Calculated properties

Within PET-OMAD-S (machine-learned potential), CsTlBr3 in Pm-3m (+3% [110] uniaxial strain) is found to have a cell volume per atom of 37.7 Å³ per atom.